dielectric-dependent range-separated hybrid r²SCAN run on Ir on Pt's site beside a vacancy of S in free-standing monolayer 1T-PtS2 (remark: the defect holds the carrier little better than the perfect sheet does; such values missed their lab check) finished: (−1/−2) level relative to the valence band maximum = 3.34 eV, (−1/−2) level's depth below the conduction band minimum = -0.18 eV, charge-state transition energy E(-1/-2) on the absolute vacuum scale = -3.92 eV
HSE run on alpha-aluminium oxide (#167), F_i defect (remark: a lower state may be missing; a charge may not be stable; the carriers may be the host's own; the host's gap may be too narrow; this method missed its lab check) finished: (+3/+2) level relative to the valence band maximum = 0.72 eV, (+3/+2) level's depth below the conduction band minimum = 7.39 eV
r²SCAN with HSE06 band edges + a hydrogenic model with r²SCAN's band mass run on alpha-Ga2O3 (R-3c), Cl on O's site (remark: the host's gap may be too narrow; this method missed its lab check) finished: (+1/0) level relative to the valence band maximum = 4.62 eV, (+1/0) level's depth below the conduction band minimum = 0.02 eV
r²SCAN+rVV10 on r²SCAN geometries run on an extra Ru atom in hydrogenated amorphous silicon, with 10% H, mean over cells' lowest sites (remark: not checked against measurements; a learned potential made the glass; an electronic state is unsure; charge or spin leaves the guest in some cells) finished: (+1/0) level relative to the valence band maximum = 0.05 eV